Q: What does r2SCAN molecular dynamics give for one impact of a neutral 25 eV Ne atom on rearranged a-Si₃N₄ slab with NH₂ and NH species (normally incident, aim offset 0.1 Å from the highest Si atom, line passing H (0.7 Å above the top) at 0.60 Å and N (at the top) at 0.66 Å, slab 0 K, depth origin at the host's highest atom, increasing downward, negative above) (remark: one trajectory, not a mean; a learned potential made the glass)?
A: The distance from the projectile to its nearest atom (at 0.8 fs) is 2.79 Å, the distance from the projectile to its nearest atom (at 5 fs) is 2.16 Å, the distance from the projectile to its nearest atom (at 9.3 fs) is 1.56 Å, the distance from the projectile to its nearest atom (at 13.6 fs) is 1.25 Å, the distance from the projectile to its nearest atom (at 17.8 fs) is 1.46 Å and the distance from the projectile to its nearest atom (at 19.7 fs) is 1.50 Å.

Task: estimate the r2SCAN molecular dynamics result for one impact of a neutral 50 eV Ar atom on hydroxylated monoclinic HfO2(001), with 7.6 bridging OH per nm², after adding 7.6 HF per nm² (incident along the normal, aimed at a point 0.1 Å from the highest Hf atom, on a line that passes 0.70 Å from F at the top and 1.99 Å from H at the top, slab at 0 K, depths below the host's highest atom, negative above it) (remark: one trajectory, not a mean).
Answer: distance from the projectile to its nearest atom (at 26.4 fs) 1.86 Å, distance from the projectile to its nearest atom (at 41.7 fs) 2.16 Å, distance from the projectile to its nearest atom (at 66.4 fs) 2.28 Å, distance from the projectile to its nearest atom (at 91 fs) 2.35 Å, distance from the projectile to its nearest atom (at 112.7 fs) 3.26 Å and distance from the projectile to its nearest atom (at 134.3 fs) 3.15 Å

Task: estimate the r2SCAN molecular dynamics result for one impact of a neutral 25 eV Ne atom on clean Si(100)-p(2×2) asymmetric-dimer surface after addition of 13.5 F/nm² (normal incidence, aimed 0.1 Å from the highest Si atom, on a line passing 1.30 Å from F 0.8 Å above the top and 1.50 Å from F 0.6 Å above the top, slab at 0 K, depth measured below the host's highest atom, negative above it) (remark: one trajectory, not a mean).
Answer: distance from the projectile to its nearest atom (at 0.8 fs) 2.83 Å, distance from the projectile to its nearest atom (at 5 fs) 2.27 Å, distance from the projectile to its nearest atom (at 9.3 fs) 1.79 Å, distance from the projectile to its nearest atom (at 14.1 fs) 1.38 Å, distance from the projectile to its nearest atom (at 17.6 fs) 1.20 Å and distance from the projectile to its nearest atom (at 24.9 fs) 1.87 Å

Task: estimate the r2SCAN molecular dynamics result for one impact of a neutral 15 eV Ar atom on amorphous SiO₂ covered with Si-CH₃ at 4.1 per 100 Å² (incident along the normal, on a line that passes 0.98 Å from H 1.2 Å above the top and 1.54 Å from H 1.4 Å above the top, slab temperature 0 K, depth below the host's uppermost atom (above it counts as negative)) (remark: one trajectory, not a mean; a learned potential made the glass).
Answer: distance from the projectile to its nearest atom (at 49.3 fs) 2.12 Å, distance from the projectile to its nearest atom (at 70.7 fs) 2.09 Å, distance from the projectile to its nearest atom (at 167.8 fs) 2.39 Å, distance from the projectile to its nearest atom (at 251.4 fs) 2.40 Å, distance from the projectile to its nearest atom (at 341.1 fs) 2.55 Å and distance from the projectile to its nearest atom (at 503.1 fs) 2.43 Å